Calculations on the (110) surface of Ru2GeSi (P4/mmm) (6.3 Å film) with PBE (remark: doubtful: it includes the strain energy of another functional's geometry) yield an E_surf of 1.43 J/m2. Calculations on a (0 1 0) slab of cotunnite-type CaH2 (8.9 Å film) with PBE yield a calculated smallest valence-to-conduction band gap at the same k-point of 3.344 eV.